DFT results

formula	space group	system	measured	functional	remark	result
TaFeCo2	P4/mmm	-	-	r2SCAN	-	maximum magnetic moment on an individual atom 3.15 Bohr magnetons; spontaneous magnetization 1.47 T; Fermi-level spin polarization magnitude 23 %; magnetic energy difference ΔE = E_other − EFM (lowest-energy other order) 10 meV per magnetic atom
BiMgCs	Cmcm	-	-	r2SCAN	-	E_f -0.60 eV atom⁻¹
Hf2GeTe2	P-3c1	-	-	HSE06	-	calculated band gap Eg 0.00 eV
V4CrFe3O16	C2	-	-	r2SCAN+U	-	mean atomic volume 12.0 Å³/atom
β-lead(II) oxide	-	atoms: as cut, against: water	band gap 2.8 eV (massicot)	G0W0@r2SCAN	-	calculated QP gap at the G0W0 level 3.11 eV
Y2Ca3Te6	C2/m	-	-	the study of doping limits (r2SCAN+rVV10, against HSE06's band edges)	-	p-type pinning level E_pin − E_VBM 0.70 eV; n-type doping limit (E_CBM − EF) -0.25 eV; lower of the two doping limits, each measured into the gap from its band edge -0.25 eV
FeTiSb	F-43m	-	-	r2SCAN	-	mean atomic volume 18.0 Å³/atom
Al2Zn3Ge3P8	I-43m	-	-	HSE06	-	calculated band gap Eg 1.42 eV
BaZnO2 (barium zincate)	P3121	-	-	HSE06	-	HSE06 Fermi surface complexity factor for electrons 1; smallest principal electron effective mass (HSE06) 0.37 m₀; effective mass m* of electrons along the axis of largest mass from the HSE06 hybrid functional 0.41 m₀; minimum same-k energy spacing from the lowest conduction band to the next near the conduction band minimum in HSE06 1.47 eV; assured Nv*K* for electrons (HSE06) 1; assured electron DOS mass mde calculated with the HSE06 hybrid functional 0.39 m₀
SnHgAg2Te2S2(1 1 0) slab	C2	-	-	r2SCAN+rVV10	-	surface formation energy 0.40 J m⁻²
Sr4GeTe2	Pbam	-	-	r2SCAN+rVV10	-	theoretical density 4.22 g/cm3; energy above the convex hull of competing phases 69 meV per atom; E_coh 3.79 eV atom⁻¹
Ti3AgSe6	P-31m	element: Ag, temperature: 600, vacancies: 0	-	PET-OMat corrected by r2SCAN, by classical dynamics	-	log Ag tracer diffusivity (or upper bound) in the defect-free crystal at 600 K -5.99 log₁₀ of cm²/s; activation energy for Ag diffusion in the perfect crystal from MD with a DFT-corrected potential 0.51 eV
CaKSb	P4/nmm	-	-	the study of doping limits (r2SCAN+rVV10, against HSE06's band edges)	-	p-type pinning level E_pin − E_VBM 0.69 eV; n-type doping limit (E_CBM − EF) -0.25 eV
Pa3Ho3Ce2O16	P-4m2	-	-	HSE06	4f levels left out	calculated band gap Eg 3.63 eV
Cu9SrSi4(1 1 1) slab	I4/mcm	-	-	r2SCAN	-	surface formation energy 1.51 J m⁻²
V3CsO6	P21/m	-	-	r2SCAN	-	mean atomic volume 15.8 Å³/atom
AlCo4Si3(11-23) slab	R3	-	-	r2SCAN	-	surface formation energy 2.11 J m⁻²
HfMgRb2O2F4	P4/mmm	-	-	r2SCAN	-	net magnetic moment μ 0.00 μ_B/atom
Be2SnSiSbAs3	P2221	-	-	r2SCAN+rVV10	-	theoretical density 4.87 g/cm3; energy above the convex hull of competing phases 56 meV per atom; E_coh 3.67 eV atom⁻¹
Y4K3Te8	C2/m	-	-	r2SCAN+rVV10	-	calculated direct band gap 0.50 eV
GeW2TeSe4	P3	-	-	HSE06	-	calculated band gap Eg 1.59 eV
Ir3Ni2Th(21-32) slab	P6/mmm	spin-paired calculation	-	r2SCAN	-	vacuum work function 4.31 eV
Y2ReIr3	R-3m	(11-23) surface	-	r2SCAN	-	vacuum work function 3.93 eV
Sn16Ti7TeO48	Cmmm	-	-	HSE06	-	calculated band gap in the presence of spin-orbit coupling 1.89 eV; theoretical density 6.22 g/cm3; energy above the convex hull of competing phases 57 meV per atom